According to r2SCAN with HSE06 band edges, substitutional phosphorus on the silicon site in zinc silicate phase II (at the allowed chemical potentials that minimize its formation energy) has a defect formation energy of the +1 charge state for EF at the valence band edge of -3.38 eV and a defect formation energy of the 0 charge state for EF at the valence band edge of 1.29 eV.
According to r2SCAN, a neutral barium vacancy in Fe₂BaP₂ in I4/mmm, tetragonal (at the Ba-rich extreme) has an unrelaxed defect formation energy of 3.56 eV and a total moment difference (final − initial) of 0.0 μB.